formula  symmetry  method  result
C₂₆H₃₂N₂O₁₃  C2  r2SCAN+rVV10  energy above the convex hull 192 meV per atom; cohesive energy of the solid 4.83 eV per atom; theoretical density 1.44 g/cc
Ba(SCN)2  C2/c  r²SCAN  elastic constant C11 36.1 GPa; elastic constant C12 21.1 GPa; elastic constant C13 10.7 GPa; elastic constant C22 33.1 GPa; elastic constant C23 13.3 GPa; elastic constant C33 35.5 GPa
Ba₂RhIrN₂ (barium rhodium iridium nitride)  Pmmm  r²SCAN  shear modulus of elasticity 45.5 GPa; Young's modulus 119 GPa; Poisson ratio 0.31; theoretical density 8.01 g/cc; hydrostatic bulk modulus 98.9 GPa; universal elastic anisotropy (AU) 2.7
Ti₆NbRh₅ intermetallic  Immm  r²SCAN  K0 196 GPa
MgZnCoF₆ (magnesium zinc cobalt fluoride)  P3̄1c  r2SCAN+U  spontaneous magnetization 0.35 T
V₂CrCo₃ intermetallic  Cmmm  r²SCAN  density of states at the Fermi energy 0.94 per eV per atom
LaPd₂Au₃ intermetallic  P6/mmm  r²SCAN  principal EFG component Vzz at the La site 11.3 ×10²¹ V/m²; EFG asymmetry (La) 0.00; magnitude of e²qQ/h at the La site 56.5 MHz; highest pure quadrupole resonance frequency of lanthanum 12.1 MHz; principal EFG component Vzz at the Pd site -8.27 ×10²¹ V/m²; EFG asymmetry (Pd) 0.00
Ba₂Bi₂O₂S₃  C2/m  r2SCAN+rVV10  hole effective mass mh* at 7° from the (100) normal 0.45 mₑ; m*h,b 0.74 mₑ; valence-band hole effective mass at an angle of 7° to c 1.7 mₑ
Zr2Ir5Al  Pbam  r²SCAN  density of states at the Fermi energy 0.50 per eV per atom
Fe₃In₂S₂ (iron indium sulfide)  R3̄m  r²SCAN  elastic constant C11 137 GPa; elastic constant C12 35.0 GPa; elastic constant C13 27.2 GPa; elastic constant C33 85.3 GPa; elastic constant C44 37.2 GPa; elastic constant C14 -6.2 GPa
Sc₄Pt₂AgGa intermetallic  R3̄m  r²SCAN  ⟨q_Bader⟩(Sc) 1.60 e; ⟨q_Bader⟩(Pt) -2.19 e; ⟨q_Bader⟩(Ag) -1.03 e; ⟨q_Bader⟩(Ga) -1.01 e
CrMn₃Co₄ intermetallic  I4/mmm  r²SCAN  formation enthalpy -0.06 eV per atom